Calculated properties

Compound & System & Functional & Remark & F 1s binding energy (referenced to the vacuum level of the adsorbate-free surface, calibrated to one measured line) [eV] \\
\hline
fluorinated monoclinic HfO$_2$($\bar{1}$11) surface (18.3 F/nm²) & F atom (in a molecule with no bond to the surface; bonded to Cl; F-Cl 1.63 Å) of intact adsorbed ClF3, coverage 0.76 per nm² & r²SCAN ΔSCF on r²SCAN+rVV10 geometries & its lab check passed, but had no case like this; the surface is metastable, as it has a lower form; partly dissociated, with a bond stretched by over 18%; a bond of the surface opens; less sure, as electrons probably drifted into a level that the hole pulls down & 693.87 \\